{"formula": "W2AlGaS8", "sg": "Cm", "case": "+4.5% shear strain between [010] and [100]", "xc": "PBEsol", "remark": "without LO-TO splitting", "highest zone-center phonon frequency [cm⁻¹]": 438}
{"formula": "SnNi8", "sg": "I4/mmm", "case": "-1.5% biaxial strain in the (001) plane", "xc": "HSE06", "remark": "doubtful: it relaxed to a cell whose proportions differ from the given one's by over 8%", "calculated band gap [eV]": 0.0}
{"formula": "lithium indium sulfide (LiInS2)", "sg": "R-3m", "xc": "PBEsol", "remark": "doubtful", "hole mass (harmonic mean over directions) [m_e]": 0.694}
{"formula": "Ag2LiSi", "sg": "Fm-3m", "case": "on the lattice of LiCu2Si", "xc": "r2SCAN", "remark": "without LO-TO splitting", "highest zone-center phonon frequency [cm⁻¹]": 505}
{"formula": "CoNiS2", "sg": "R-3m", "xc": "PBEsol+DMFT", "largest lasting moment of a d shell in the paramagnet [μB]": 1.013, "largest instantaneous moment of a d shell [μB]": 1.253}
{"formula": "AlRuTa", "sg": "I4mm", "xc": "PBEsol", "volume [Å³ per atom]": 15}
{"formula": "TiMoRu", "sg": "P4/nmm", "xc": "LDA", "density of states within about 0.2 eV of the Fermi level [states/eV per atom]": 0.749}
{"formula": "Li3Tl2Br5", "sg": "C2/m", "case": "+0.5% biaxial strain in the (001) plane", "xc": "r2SCAN", "energy relative to the unstrained cell [meV/atom]": 0.161, "mean in-plane stress, positive in tension [GPa]": 0.186}
{"formula": "RhIr7", "sg": "Fm-3m", "xc": "PET-OMat-S (machine-learned potential)", "bulk modulus [GPa]": 323}
{"formula": "Hf3TaO", "sg": "Pm-3m", "case": "+1.5% uniaxial strain along [110]", "xc": "HSE06", "volume [Å³ per atom]": 18}
{"formula": "AuNa4Br2Cl", "sg": "P2/m", "xc": "PBEsol", "hole mass (harmonic mean over directions) [m_e]": 0.736, "shear modulus (Hill average) [GPa]": 11.41, "Young's modulus (Hill average) [GPa]": 29.14, "Poisson's ratio (Hill average)": 0.277, "longitudinal speed of sound in a polycrystal [km/s]": 3.044}
{"formula": "lead polonide (PbPo)", "sg": "F-43m", "xc": "HSE06", "mean electron effective mass [electron masses]": 0.48}
{"formula": "B2 RuAl", "sg": "Pm-3m", "xc": "HSE06", "remark": "without LO-TO splitting", "highest zone-center phonon frequency [cm⁻¹]": 317}
{"formula": "strontium thioaluminate (SrAl2S4)", "sg": "I422", "xc": "PET-OMat-S (machine-learned potential)", "elastic constant C44 [GPa]": 21.15, "Poisson's ratio (Hill average)": 0.253, "longitudinal speed of sound in a polycrystal [km/s]": 4.934, "transverse speed of sound in a polycrystal [km/s]": 2.838, "elastic Debye temperature [K]": 325.1}
{"formula": "In3Cu3AuAg2Y3", "sg": "Imm2", "xc": "LDA", "remark": "doubtful: it includes the strain energy of another functional's geometry", "energy of mixing from YAgCuIn and YAuCuIn in the F-43m structure [meV/atom]": -0.062}
{"formula": "KInO2", "sg": "P63/mmc", "case": "+2% biaxial strain in the (11-20) plane", "xc": "r2SCAN", "strain normal to the (11-20) plane [%]": -1.151}
{"formula": "GeSi3", "sg": "Cc", "case": "+3% uniaxial strain along [100]", "xc": "PET-OMat-S (machine-learned potential)", "volume [Å³ per atom]": 19}
{"formula": "Al4Cu2Rh", "sg": "Cmmm", "xc": "HSE06", "formation energy [eV per atom]": -0.6}
{"formula": "TiNb2", "sg": "Cmmm", "xc": "WC", "density of states within about 0.2 eV of the Fermi level [states/eV per atom]": 1.609}
{"formula": "Cd4STe3", "sg": "Amm2", "xc": "HSE06", "volume [Å³ per atom]": 33}
{"formula": "SrMgAl4", "sg": "P6/mmm", "case": "+2% uniaxial strain along [11-20]", "xc": "HISS", "volume [Å³ per atom]": 22}
{"formula": "GaIrSc", "sg": "P-6m2", "xc": "HSE06", "elastic Debye temperature [K]": 303.1}
{"formula": "L12 Fe3Ge", "xc": "LAK", "calculated band gap [eV]": 0.0}
{"formula": "AgLiZr4", "sg": "P4/mmm", "xc": "PBEsol", "density of states within about 0.4 eV of the Fermi level [states/eV per atom]": 0.866, "highest zone-centre vibration of the computed cell [cm⁻¹]": 376.5}
{"formula": "WTi5C3", "sg": "P3m1", "xc": "MACE-MPA-0 (machine-learned potential)", "elastic constant C44 [GPa]": 12.16, "Poisson's ratio (Hill average)": 0.373, "longitudinal speed of sound in a polycrystal [km/s]": 5.972, "transverse speed of sound in a polycrystal [km/s]": 2.689, "elastic Debye temperature [K]": 384.6}
{"formula": "Li2MgI4", "sg": "Cmmm", "xc": "r2SCAN", "volume [Å³ per atom]": 31}
{"formula": "CuRuNb", "sg": "I4mm", "xc": "r2SCAN-L", "formation energy [eV per atom]": -0.1}
{"formula": "Cd3ZnSeTe3", "sg": "Pmm2", "xc": "MS-PBEl", "mean electron effective mass [electron masses]": 0.08}
{"formula": "Zr3N", "sg": "R-3c", "xc": "PBEsol", "density of states within about 0.2 eV of the Fermi level [states/eV per atom]": 0.815, "shear modulus (Hill average) [GPa]": 69.22, "Young's modulus (Hill average) [GPa]": 178.6, "elastic constant C11 [GPa]": 231.8, "elastic constant C12 [GPa]": 95.97, "elastic constant C13 [GPa]": 96.82}
{"formula": "TlNi6Ta", "sg": "P4/mmm", "xc": "BEEF-vdW", "density of states within about 0.2 eV of the Fermi level [states/eV per atom]": 0.199}
{"formula": "Al2InP3", "sg": "P3m1", "case": "+1% biaxial strain in the (0001) plane", "xc": "SCAN", "calculated band gap [eV]": 1.7}
{"formula": "GaSnRbF6", "sg": "P1", "xc": "r2SCAN", "remark": "doubtful", "formation energy [eV per atom]": -2.8}